Simulation summary

When the gas-phase protolysis Rh(Me-amd)(CO)2 + HI → RhI(CO)2 + HMe-amd (HMe-amd: N,N'-dimethylacetamidine, Me-amd: N,N'-dimethylacetamidinate) is calculated with PW6B95-D3(BJ)//ωB97X-D3(BJ) (remark: the same calculation in ωB97M-V missed its lab check on transition metals' reaction enthalpies), the reaction enthalpy at 298 K is 10.1 kJ/mol.
When the ligand redistribution MoCl5(g) + Zn(C2H5)2(g) → Mo(C2H5)Cl4(g) + Zn(C2H5)Cl(g) is calculated with PW6B95-D3(BJ)//ωB97X-D3(BJ) (remark: not checked against measurements), the reaction enthalpy at 298 K is -104.0 kJ/mol.
When the gas-phase reaction Al(CH3CH(CH3)O)(C2H5)2 → Al(C2H5)2(CH3) + CH3CHO is calculated with r2SCAN-D4//PBE0-D3(BJ) (remark: not checked against measurements), the reaction enthalpy at 298 K is 178.3 kJ/mol.
When the gas-phase reaction Al(N(CH3)2)2(CH3O) → Al(N(CH3)2)2 + CH3O is calculated with PBE0-D3(BJ) (remark: not checked against measurements), the reaction enthalpy at 298 K is 448.0 kJ/mol and the reaction entropy at 298 K and 1 bar is 164 J/(mol K).
We ran PBE0-D3(BJ) on the gas-phase reaction NbF4 → NbF3 + F (remark: not checked against measurements; a ground state's spin is unsure) and found that its reaction enthalpy at 298 K is 544.5 kJ/mol and its reaction entropy at 298 K and 1 bar is 147 J/(mol K).
When the gas-phase formation of Ga(HCOO)(CH3)2 and CH4 from Ga(CH3)3 and HCOOH by protonolysis is calculated with CCSD(T)//ωB97X-D3(BJ), the reaction enthalpy at 298 K is -158.4 kJ/mol.
We ran CCSD(T)//ωB97X-D3(BJ) on the gas-phase formation of Ta(SiH3)F4 and SiH3F from TaF5 and Si2H6 by silylation (remark: not checked against measurements) and found that its reaction enthalpy at 298 K is 46.4 kJ/mol.